compound  symmetry  case  functional  remark  result
Ti4MnAu3 intermetallic  P4/mmm, No. 123  Zr_Ti (13-fold site), dopant: Zr, 25%  PBEsol+DMFT  -  largest persistent d-electron local moment in the paramagnet 0.538 μB; maximum instantaneous local moment of a d shell 1.843 μB
Ti4Co3Pd intermetallic  R-3m, No. 166  -  PBEsol+DMFT  -  largest persistent d-electron local moment in the paramagnet 0.480 μB; maximum instantaneous local moment of a d shell 1.642 μB
VSe2  Cmce  sheet, 4 layers  PBEsol+DMFT  -  largest persistent d-electron local moment in the paramagnet 0.664 μB; maximum instantaneous local moment of a d shell 1.891 μB; m*/m_band 1.713
TiFeP (titanium iron phosphide)  P-62m, No. 189  -  PBEsol+DMFT  -  largest persistent d-electron local moment in the paramagnet 0.400 μB; maximum instantaneous local moment of a d shell 1.738 μB
ScNiGa intermetallic  Imma, No. 74  -  PBEsol+DMFT  -  largest persistent d-electron local moment in the paramagnet 0.041 μB; maximum instantaneous local moment of a d shell 1.020 μB; m*/m_band 1.115
MnFe2F8 (manganese iron fluoride)  I-42m, No. 121  -  PBEsol+DMFT  not the ground state  largest persistent d-electron local moment in the paramagnet 4.910 μB; maximum instantaneous local moment of a d shell 4.919 μB
VRuMo2O10 (vanadium ruthenium molybdenum oxide)  P4, No. 75  -  PBEsol+DMFT  -  largest persistent d-electron local moment in the paramagnet 0.840 μB; maximum instantaneous local moment of a d shell 1.587 μB
Ru2Co5 intermetallic  R-3m, No. 166  (0001)-oriented surface, thickness t = 14.2 Å  PBEsol+DMFT  -  largest persistent d-electron local moment in the paramagnet 0.941 μB; maximum instantaneous local moment of a d shell 1.685 μB; m*/m_band 2.244
Pb2ZrNbO6  R3m  In substituting for Pb (site 1 of 2), 1 in 8  PBEsol+DMFT  -  largest persistent d-electron local moment in the paramagnet 0.329 μB; maximum instantaneous local moment of a d shell 1.440 μB
MoRh2Co intermetallic  I4/mmm, No. 139  (100)-oriented surface, thickness t = 5.6 Å  PBEsol+DMFT  -  largest persistent d-electron local moment in the paramagnet 1.601 μB; maximum instantaneous local moment of a d shell 1.896 μB; m*/m_band 3.333
quaternary Heusler CrFeCoGa  F-43m  Ni substituting for Cr, 1 in 8  PBEsol+DMFT  -  largest persistent d-electron local moment in the paramagnet 1.808 μB; maximum instantaneous local moment of a d shell 2.611 μB
Ni2AgSi  P4/mmm  (110) surface, 3.9 Å film  PBEsol+DMFT  -  largest persistent d-electron local moment in the paramagnet 0.065 μB; maximum instantaneous local moment of a d shell 0.960 μB; m*/m_band 1.257
trirutile zinc tantalate  -  Cr_Zn, substituted fraction x = 1/4  PBEsol+DMFT  -  largest persistent d-electron local moment in the paramagnet 3.638 μB; maximum instantaneous local moment of a d shell 3.731 μB
Nb7Mn6  R-3m  (10-11) surface, 4.2 Å film  PBEsol+DMFT  -  largest persistent d-electron local moment in the paramagnet 3.405 μB; maximum instantaneous local moment of a d shell 3.592 μB
YRu2Zn2C (yttrium ruthenium zinc carbide)  P4/mmm, No. 123  In_Zn, dopant: In, 25%  PBEsol+DMFT  -  largest persistent d-electron local moment in the paramagnet 0.060 μB; maximum instantaneous local moment of a d shell 1.473 μB
RuAg6Ir2 intermetallic  Immm, No. 71  -  PBEsol+DMFT  -  largest persistent d-electron local moment in the paramagnet 0.767 μB; maximum instantaneous local moment of a d shell 1.683 μB; m*/m_band 1.397
VW3S5Se3  P3m1, No. 156  -  PBEsol+DMFT  -  largest persistent d-electron local moment in the paramagnet 0.569 μB; maximum instantaneous local moment of a d shell 1.863 μB
delafossite CuYO2  R-3m, No. 166  Nb_Cu, dopant: Nb, 25%  PBEsol+DMFT  doubtful: the cells may differ in a second way, such as a distortion that only some of them made, so their differences needn't come from the stated change  largest persistent d-electron local moment in the paramagnet 1.866 μB; maximum instantaneous local moment of a d shell 2.165 μB
CrAl12 intermetallic  Im-3, No. 204  (001)-oriented surface, thickness t = 11.2 Å  PBEsol+DMFT  -  largest persistent d-electron local moment in the paramagnet 0.825 μB; maximum instantaneous local moment of a d shell 2.166 μB; m*/m_band 1.234
V2Pd3Au3 intermetallic  Fmmm, No. 69  -  PBEsol+DMFT  -  largest persistent d-electron local moment in the paramagnet 2.854 μB; maximum instantaneous local moment of a d shell 3.108 μB
Co2In3  P-3m1  (0001) surface, 10.5 Å film  PBEsol+DMFT  -  largest persistent d-electron local moment in the paramagnet 0.513 μB; maximum instantaneous local moment of a d shell 1.464 μB; m*/m_band 1.712
NiPbF6 (nickel lead fluoride)  R-3, No. 148  (10-10)-oriented surface, thickness t = 6.0 Å  PBEsol+DMFT  -  largest persistent d-electron local moment in the paramagnet 1.935 μB; maximum instantaneous local moment of a d shell 1.953 μB
FeBi2SnO6 (iron bismuth tin oxide)  P21/c, No. 14  -  PBEsol+DMFT  -  largest persistent d-electron local moment in the paramagnet 3.856 μB; maximum instantaneous local moment of a d shell 3.878 μB
MnGe  P213  -  PBEsol+DMFT  -  largest persistent d-electron local moment in the paramagnet 1.265 μB; maximum instantaneous local moment of a d shell 2.288 μB; m*/m_band 2.725
FeIrB  Fdd2  neutral B vacancy, 24-atom cell  PBEsol+DMFT  -  largest persistent d-electron local moment in the paramagnet 2.643 μB; maximum instantaneous local moment of a d shell 2.841 μB
magnesium tetraboride (MgB4)  Pnma, No. 62  Ru_Mg, substituted fraction x = 1/8  PBEsol+DMFT  -  largest persistent d-electron local moment in the paramagnet 0.663 μB; maximum instantaneous local moment of a d shell 1.496 μB
K2AgAs (potassium silver arsenide)  Cmcm, No. 63  Mn_Ag, dopant: Mn, 12.5%  PBEsol+DMFT  -  largest persistent d-electron local moment in the paramagnet 4.284 μB; maximum instantaneous local moment of a d shell 4.351 μB
TiIrSi (titanium iridium silicide)  P31m, No. 157  neutral V_Si (next to 6 Ir and 3 Ti), 27-atom host supercell  PBEsol+DMFT  -  largest persistent d-electron local moment in the paramagnet 0.141 μB; maximum instantaneous local moment of a d shell 1.596 μB
IrRhCoCu intermetallic  P3m1, No. 156  (11-20)-oriented surface, thickness t = 4.0 Å  PBEsol+DMFT  -  largest persistent d-electron local moment in the paramagnet 1.397 μB; maximum instantaneous local moment of a d shell 1.835 μB; m*/m_band 2.539
NaBa2RuO6 (sodium barium ruthenium oxide)  Fm-3m, No. 225  (110)-oriented surface, thickness t = 5.8 Å  PBEsol+DMFT  -  largest persistent d-electron local moment in the paramagnet 0.658 μB; maximum instantaneous local moment of a d shell 1.763 μB; m*/m_band 1.700
Fe3Al2Si3 (iron aluminum silicide)  P-1, No. 2  W_Fe (8-fold site), substituted fraction x = 1/12  PBEsol+DMFT  -  largest persistent d-electron local moment in the paramagnet 0.281 μB; maximum instantaneous local moment of a d shell 1.658 μB
FeSi2  Cmce  -  PBEsol+DMFT  -  largest persistent d-electron local moment in the paramagnet 0.014 μB; maximum instantaneous local moment of a d shell 1.556 μB